DFT results

| compound | symmetry | theory | remark | longitudinal wave velocity of the polycrystalline aggregate [km/s] | polycrystalline shear wave velocity [km/s] | Debye temperature (elastic) [K] |
|---|---|---|---|---|---|---|
| Cd3SnSe4 | Pm-3m, #221 | r2SCAN | - | 4.017 | 2.168 | 250.2 |
| Ba2YAuO6 | Fm-3m, #225 | MACE-MPA-0 (machine-learned potential) | - | 5.389 | 2.869 | 385.0 |
| TiAg2 | P6/mmm | PBEsol | - | 4.614 | 2.205 | 290.3 |
| ZnCd3STe3 | Cm, #8 | PBEsol | - | 3.522 | 1.730 | 186.3 |
| In2GaAlSb2AsP | Cm, #8 | SevenNet-l3i5 (machine-learned potential) | - | 4.016 | 2.150 | 232.8 |
| Ba2AlGa3O8 | P1, #1 | PBEsol | - | 5.052 | 2.622 | 351.4 |
| L12 Pd3Sn | Pm-3m | r2SCAN | - | 4.706 | 2.337 | 309.2 |
| Ca2Mg4SSe5 | P-1, #2 | PBEsol | - | 5.376 | 3.167 | 375.8 |
| Mg3CoMn6O16 | P3m1, #156 | r2SCAN | not the ground state | 7.661 | 4.092 | 629.0 |
| NbWAl | Cmcm, #63 | PBEsol | - | 5.373 | 2.704 | 357.9 |
| MgScAgNi | F-43m, #216 | PET-OMat-S (machine-learned potential) | - | 4.590 | 2.162 | 281.0 |
| TaTi2N3 | Amm2, #38 | PBEsol | - | 7.850 | 4.600 | 706.5 |
| Mg2ScZn | F-43m, #216 | PET-OMat-S (machine-learned potential) | - | 5.351 | 3.187 | 387.6 |
| V3Mo | Fm-3m, #225 | PET-OMAD-S (machine-learned potential) | - | 5.354 | 1.808 | 257.4 |
| Zr3MnO | Pm-3m, #221 | PBEsol+U | doubtful | 5.503 | 2.717 | 350.2 |
| LiNbRhIn | F-43m | PET-OMat-S (machine-learned potential) | - | 5.128 | 2.755 | 363.1 |
| V6WSn | Pm-3, #200 | PET-OMat-S (machine-learned potential) | - | 5.496 | 2.640 | 360.4 |
| YSc2InN4 | P-42m | PBEsol | - | 6.282 | 2.845 | 384.3 |
| MoWRh6 | P-6m2, #187 | HSE06 | - | 6.166 | 3.274 | 454.3 |
| Ti6Ga2O | Fm-3m, #225 | MACE-MPA-0 (machine-learned potential) | - | 6.294 | 2.925 | 396.8 |
| Ta3CrRu4 | Im-3m, #229 | PET-OMat-S (machine-learned potential) | - | 4.678 | 1.950 | 263.7 |
| TaNiCuAl | F-43m, #216 | PET-OMAD-S (machine-learned potential) | - | 4.801 | 2.144 | 303.9 |
| Ir2CuAl | Fm-3m, #225 | MACE-MPA-0 (machine-learned potential) | - | 5.010 | 2.575 | 361.4 |
| K2PtF6 | Fm-3m | PET-MAD-S 1.6 (machine-learned potential) | - | 2.957 | 1.688 | 223.9 |
| Rh2FeAl | P4/mmm | PBEsol | - | 6.159 | 3.270 | 462.1 |
| ZrFe4Au | F-43m, #216 | MACE-MPA-0 (machine-learned potential) | - | 5.280 | 2.767 | 380.5 |
| K2PdH6 | Fm-3m, #225 | PET-OMAD-S (machine-learned potential) | - | 3.445 | 1.951 | 263.9 |
| Li2AgPSe3S | Cm, #8 | PBEsol | - | 3.509 | 1.640 | 197.4 |
| ScRhTe | F-43m | PET-OMAD-S (machine-learned potential) | - | 4.566 | 2.284 | 280.1 |
| TaMo2WN4 | Amm2, #38 | HSE06 | - | 7.247 | 4.028 | 617.5 |
| FePb2 | Fmmm, #69 | PBEsol | - | 3.130 | 1.786 | 214.0 |
| VTaC | P21/m | PBEsol | - | 6.063 | 3.333 | 479.9 |